First-principles data

- α-cristobalite SiO2(101) with 4.9 single silanols per nm², band of the bend of CH bonded to two C and Ru (mixed with the C-C stretch of CH bonded to two C and Ru; the 2nd highest in wavenumber of 3 such; 3 modes per cell) at the reacting site before the step O-Ru(EtCp)* + N2H4 → O-Ru(NHNH2)* + EtCpH (earlier: Ru(EtCp)(dmpd) binds at O-H and loses dmpd as Hdmpd; dmpd = 2,4-dimethylpentadienyl), 1.6 nm² cell: rev-vdW-DF2 (remark: such values missed their lab check in r2SCAN+rVV10) intensity-weighted band centre (harmonic) 996 cm⁻¹